IrCl(CO)3 on Al/Ir-terminated IrAl(110) with 3.9 preadsorbed C2H5 per nm² (slab cell with a surface area of 1.02 nm²) was studied in rev-vdW-DF2, where its shortest bond from adsorbate Ir to surface Al equals 2.61 Å, its shortest bond from adsorbate Ir to surface Ir equals 2.79 Å, its shortest bond from adsorbate C to surface Ir equals 2.04 Å, its shortest bond from adsorbate Cl to surface Ir equals 2.50 Å, its shortest bond from adsorbate Cl to surface Al equals 2.71 Å and its longest Ir-C bond length within the adsorbate equals 2.03 Å.